hexagonal BaAs [P-6m2], lattice parameters set to BaSb values
functional: GGA-PBEsol
remark: without LO-TO splitting
top zone-centre optical mode: 173 cm-1

tetragonal CuGa3As2Se2 [P-4m2], pressurized to 3 GPa
functional: HSE
remark: without LO-TO splitting
top zone-centre optical mode: 293 cm-1